Computed values

hybrid DFT (HSE06) run on ζ-niobia, Ni at an interstitial site finished: distance from the Ni atom to its nearest neighbour, O (charge +4) = 1.80 Å, distance from the Ni atom to its nearest neighbour, O (charge +3) = 1.83 Å, distance from the Ni atom to its nearest neighbour, O (charge +2) = 1.99 Å, distance from the Ni atom to its nearest neighbour, O (charge +1) = 1.95 Å, distance from the Ni atom to its nearest neighbour, O (charge 0) = 1.97 Å
DD-RSH-CAM run on bixbyite scandium(III) oxide, Ni-on-Sc substitution, lattice site of multiplicity 8 and Wyckoff letter a, bonded to 6 O, bond lengths averaging 2.12 Å (remark: this charge state isn't settled) finished: distance from the Ni atom to its nearest neighbour, O (charge +3) = 1.90 Å, displacement of the Ni atom from the lattice site (charge +3) = 0.34 Å